Computed values

compound & symmetry & case & method & lowest ω$_{opt}$(Γ) (< 0 if imaginary) [1/cm] \\
\hline
Fe6Al3VSi2 & Cmmm & +0.8% uniaxial strain along [001] & PET-OMat-S (machine-learned potential) & 183.2 \\